BaSr2As2O8 (R-3m, rhombohedral) by DFT (r2SCAN) => shear modulus 42 GPa, Young's modulus 108 GPa
Ga15WGe4Sb8Te4 (Cm, monoclinic) by r2SCAN+rVV10 => shear modulus 27 GPa, Young's modulus 70 GPa
Li15Mg4Ge (P4/mmm) by r2SCAN+rVV10 => shear modulus 11 GPa, Young's modulus 28 GPa
Sc4Ni3Ru (Im-3m) by DFT (r2SCAN) => shear modulus 53 GPa, Young's modulus 139 GPa
Zr2LaN2 (Immm, orthorhombic) by DFT (r2SCAN) => shear modulus 89 GPa, Young's modulus 215 GPa
Ni2Co3O8 (Imm2) by DFT (r2SCAN) => shear modulus 76 GPa, Young's modulus 200 GPa
α-AgSO4 (C2/c) by r2SCAN+rVV10 => shear modulus 24 GPa, Young's modulus 61 GPa
HfGe2 (Cmcm, orthorhombic) by r2SCAN+rVV10 => shear modulus 78 GPa, Young's modulus 194 GPa
MgLiF3 (R3c, rhombohedral) by DFT (r2SCAN) => shear modulus 50 GPa, Young's modulus 125 GPa
CdCs3Te3 (C2/m, monoclinic) by r2SCAN+rVV10 => shear modulus 9 GPa, Young's modulus 22 GPa
AlGa2N3 (Imm2, orthorhombic) by DFT (r2SCAN) => shear modulus 119 GPa, Young's modulus 297 GPa
cubic antiperovskite K3OBr by DFT (r2SCAN) => shear modulus 14 GPa, Young's modulus 36 GPa
Ag2S3 (Fdd2) by DFT (r2SCAN) => shear modulus 8 GPa, Young's modulus 21 GPa
L12 Pt3Sc (Pm-3m, cubic) by DFT (r2SCAN) => shear modulus 98 GPa, Young's modulus 255 GPa
Ni7CoSi8 (P-1, triclinic) by r2SCAN+rVV10 => shear modulus 95 GPa, Young's modulus 243 GPa
RhRu63 (Fmm2, orthorhombic) by DFT (r2SCAN) => shear modulus 209 GPa, Young's modulus 520 GPa
CaAsP2 (P-1, triclinic) by DFT (r2SCAN) => shear modulus 31 GPa, Young's modulus 77 GPa
Al6Cu3Ni (P3m1, trigonal) by DFT (r2SCAN) => shear modulus 77 GPa, Young's modulus 191 GPa
Ti2HfN (C222_1, orthorhombic) by DFT (r2SCAN) => shear modulus 92 GPa, Young's modulus 232 GPa
Pt3Ta (P2_1/m, monoclinic) by DFT (r2SCAN) => shear modulus 111 GPa, Young's modulus 294 GPa
Zn4CdSe4S (Imm2, orthorhombic) by DFT (r2SCAN) => shear modulus 27 GPa, Young's modulus 71 GPa
CuHf3N (Cmcm, orthorhombic) by DFT (r2SCAN) => shear modulus 92 GPa, Young's modulus 235 GPa
Gd2Si2O7 (P2_1/c, monoclinic) by DFT (r2SCAN) => shear modulus 54 GPa, Young's modulus 139 GPa
AlCd2AgO4 (I-42m, tetragonal) by DFT (r2SCAN) => shear modulus 21 GPa, Young's modulus 59 GPa